Computed values

| crystal | case | theory | remark | result |
|---|---|---|---|---|
| clean TiN(100) | reaction Ru(cymene)(chd) → Ru(chd)* + cymene* (Ru(cymene)(chd) = (1,3-cyclohexadiene)(p-cymene)ruthenium) at a full inhibitor layer of acetylacetone (enol) (bound by Hacac → C5H7O2* + ½ H2; 3.4 per nm²), 1.78 nm² cell, gas at 10 Pa | transition-state theory on optB88-vdW//r2SCAN+rVV10 | not checked against measurements; a structure isn't fully relaxed; a surface atom is drawn up, over an unknown barrier; from a constrained structure, not a true saddle; its electronic state is in doubt; the final products' energy is unknown; the top may be a constrained point on the way into the layer; with estimated vibrations | log10 of the site-normalised net rate (s⁻¹) at 150 °C, parallel reactions not considered -80.8; log10 of the site-normalised net rate (s⁻¹) at 250 °C, parallel reactions not considered -65.8; log10 of the site-normalised net rate (s⁻¹) at 350 °C, parallel reactions not considered -55.6 |
| bare Cu(111) | reaction Ru(EtCp)2 → C14H17Ru* + H* (by C-H scission; Ru(EtCp)2 = bis(ethylcyclopentadienyl)ruthenium) at a full inhibitor layer of butanoic acid (bound by nPrCOOH → C4H7O2* + ½ H2; 6.1 per nm²), 1.48 nm² cell, gas at 10 Pa | transition-state theory on r2SCAN+rVV10 | not checked against measurements; a surface atom is drawn up, over an unknown barrier; from a constrained structure, not a true saddle; the final products' energy is unknown; with estimated vibrations | log10 of the site-normalised net rate (s⁻¹) at 150 °C, parallel reactions not considered -44.6; log10 of the site-normalised net rate (s⁻¹) at 250 °C, parallel reactions not considered -36.2; log10 of the site-normalised net rate (s⁻¹) at 350 °C, parallel reactions not considered -30.5 |
| a-HfO₂ with a surface OH coverage of 6.7 per nm² | reaction MoO2Cl2 → MoO2Cl* + Cl* at a full inhibitor layer of acetylacetone (enol) (bound by Hacac + OH* → C5H7O2* + H2O; 3.3 per nm²), less one molecule per cell,, 1.19 nm² cell, gas at 10 Pa | transition-state theory on ωB97M-V//r2SCAN+rVV10 | not checked against measurements; from a constrained structure, not a true saddle; one patch of a glass that a learned potential made; the inhibitors move aside, over an unknown barrier; the product can fall back, so it assumes a further step that takes 1 s; the top may be a constrained point on the way into the layer; the top of the way in, as none of the reaction's own was located; with estimated vibrations | log10 of the site-normalised net rate (s⁻¹) at 250 °C, parallel reactions not considered -0.7 |
| bare Ru(0001) | reaction HfCp2Me2 → C12H15Hf* + H* (by C-H scission; HfCp2Me2 = bis(cyclopentadienyl)dimethylhafnium) at a full inhibitor layer of 3-hexyne (bound by hexyne → C6H9* + ½ H2; 3.2 per nm²), less one molecule per cell,, 1.57 nm² cell, gas at 10 Pa | transition-state theory on r2SCAN+rVV10 | not checked against measurements; assumes that the H is carried off; with estimated vibrations | log10 of the site-normalised net rate (s⁻¹) at 150 °C, parallel reactions not considered -13.7; log10 of the site-normalised net rate (s⁻¹) at 250 °C, parallel reactions not considered -11.7; log10 of the site-normalised net rate (s⁻¹) at 350 °C, parallel reactions not considered -10.4 |
| clean W(110) surface | reaction MoF6 → MoF5* + F* at a full inhibitor layer of aniline (bound by aniline → C6H6N* + ½ H2; 2.7 per nm²), less one molecule per cell,, 1.48 nm² cell, gas at 10 Pa | transition-state theory on optB88-vdW//r2SCAN+rVV10 | not checked against measurements; an unconfirmed saddle; the product can fall back, so it assumes a further step that takes 1 s; with estimated vibrations | log10 of the site-normalised net rate (s⁻¹) at 250 °C, parallel reactions not considered 0.8; log10 of the site-normalised net rate (s⁻¹) at 400 °C, parallel reactions not considered 0.6; log10 of the site-normalised net rate (s⁻¹) at 550 °C, parallel reactions not considered 0.5 |
| model SiOCH: methylated a-SiO₂, 2.8 Si-CH₃ nm⁻², 1.4 OH nm⁻² | reaction CoCp(CO)2 → Co(C5H5)(CO)* + CO (CoCp(CO)2 = dicarbonyl(cyclopentadienyl)cobalt) at a full inhibitor layer of acetic acid (bound by AcOH + OH* → C2H3O2* + H2O; 0.7 per nm²), 1.45 nm² cell, gas at 10 Pa | transition-state theory on HSE06-D3(BJ)//r2SCAN+rVV10 | not checked against measurements; its electronic state is in doubt; one patch of a glass that a learned potential made; the slab may have a lower form; with estimated vibrations | log10 of the site-normalised net rate (s⁻¹) at 150 °C, parallel reactions not considered -14.2; log10 of the site-normalised net rate (s⁻¹) at 250 °C, parallel reactions not considered -11.6; log10 of the site-normalised net rate (s⁻¹) at 350 °C, parallel reactions not considered -9.8 |